Calculated properties

When La2Te4O11 in C2/c is calculated with r2SCAN, the rms displacement at 298 K (O, a) is 0.107 Å, the rms displacement at 298 K (O, b) is 0.114 Å and the rms displacement at 298 K (O, c) is 0.119 Å.

We ran r2SCAN on GaTiSbO6 in P42nm and found that its elastic constant (C11) is 284 GPa, its elastic constant (C12) is 180 GPa, its elastic constant (C13) is 160 GPa, its elastic constant (C33) is 461 GPa, its elastic constant (C44) is 117 GPa and its elastic constant (C66) is 216 GPa.

We ran r2SCAN+rVV10 and r2SCAN on MgIn2Te4 in I-4 and found that its elastic constant (C16) is 0.4 GPa.

We ran r2SCAN+rVV10 on Ta2PdSe2S4 in C2/m (300 K) and found that its lattice thermal conductivity (a) is 2.5 W/(m K), its lattice thermal conductivity (b) is 31 W/(m K) and its lattice thermal conductivity (c) is 11 W/(m K).

We ran r2SCAN+SOC on YCu4In in F-43m (remark: The undoped crystal's own electrons and holes change the coefficient by 10 μV/K or more up to 10²⁰ per cm³ at 300 K, up to 10²¹ at 600 K and up to 10²¹ at 900 K, and the second set's often at heavier doping and lower temperature too. Those values hang on the overlap, and on giving electrons and holes the same relaxation time. r2SCAN can close a real gap. HSE06 gives these bands no gap) and found that its undoped Seebeck coefficient with scattering by density of states (300 K) is -94 μV/K, its undoped Seebeck coefficient with scattering by density of states (600 K) is -73 μV/K and its undoped Seebeck coefficient with scattering by density of states (900 K) is -53 μV/K.

When La3AgGeTe7 in P6_3 (300 K) is calculated with r2SCAN+rVV10, the lattice thermal conductivity is 1.1 W/(m K), the isotopically pure lattice thermal conductivity is 1.1 W/(m K), the lattice thermal conductivity in 100 nm grains is 0.78 W/(m K), the lattice thermal diffusivity is 0.86 mm²/s, the isochoric heat capacity is 1.27 MJ/(m³ K) and the heat capacity weighted anharmonic linewidth percent of frequency is 2.6.

We ran r2SCAN+U+rVV10 on Co2(TeO3)Cl2 in P2_1/m and found that its mean on site force constant (Co) is 155 N/m, its mean on site force constant (Te) is 436 N/m, its mean on site force constant (Cl) is 71 N/m and its mean on site force constant (O) is 218 N/m.

We ran r2SCAN on Y4GeO8 in Pnma (300 K) and found that its cubic forces at classical thermal displacements percent of harmonic is 14, its four phonon percent of heat carrying phonons scattering is 16 and its tunnelling percent of conductivity is 16.

When YbZn2P2 in P-3m1 is calculated with r2SCAN (remark: without LO-TO splitting), the top optical phonon is 302 cm⁻¹.

We ran r2SCAN+U on SrFeCr2O8 in C2/m (remark: has imaginary modes) and found that its most imaginary phonon frequency is -69 cm-1, its highest phonon frequency is 998 cm-1 and its highest longitudinal phonon frequency at gamma is 998 cm-1.

We ran r2SCAN+U on LaMo3(BO3)4 in R32 (600 K) and found that its lattice thermal conductivity within one 100 nm grain (a) is 1.7 W/(m K), its lattice thermal conductivity within one 100 nm grain (b) is 1.7 W/(m K) and its lattice thermal conductivity within one 100 nm grain (c) is 1.5 W/(m K).

We ran r2SCAN on Ti3TaN4 in Pm-3m (600 K) and found that its median free path (heat carriers) is 27 nm, its median speed (heat carriers) is 3.8 km/s and its median lifetime (heat carriers) is 8.2 ps.